{"compound": "monoclinic TaSbO5", "space_group": "#6", "system": "+0.8% biaxial strain parallel to (100)", "method": "HSE06@PBE", "calculated bandgap [eV]": 3.15}
{"compound": "Ba2Ru2N3F3", "space_group": "Fmm2", "method": "r²SCAN", "calculated bandgap [eV]": 0.00}
{"compound": "monoclinic Ti2Sn3S10", "space_group": "#12", "system": "+2.25% strain along [010], no Poisson relaxation", "method": "rev-vdW-DF2", "E(ε) − E(0) [meV atom⁻¹]": 4.388, "tension-positive uniaxial stress [GPa]": 2.781}
{"compound": "Hf2N", "space_group": "P42/mnm", "system": "+2% biaxial strain in the (001) plane", "method": "r²SCAN", "calculated bandgap [eV]": 0.00}
{"compound": "tetragonal La2FeVO6", "space_group": "#123", "method": "MACE-MPA-0 (machine-learned potential)", "atomic volume [Å3/atom]": 12.4}
{"compound": "hexagonal InBi", "space_group": "#194", "method": "DFT-LDA", "average DOS within approximately ±0.2 eV of the Fermi level [states/eV per atom]": 0.650}
{"compound": "hexagonal HfRuB", "space_group": "#189", "method": "r²SCAN", "average DOS within approximately ±0.2 eV of the Fermi level [states/eV per atom]": 0.223}
{"compound": "trigonal SnSi5C6", "space_group": "#156", "system": "under biaxial strain of -4.5% in the (0001) plane, other dimensions fixed", "method": "GFN1-xTB (tight binding)", "calculated bandgap [eV]": 1.65}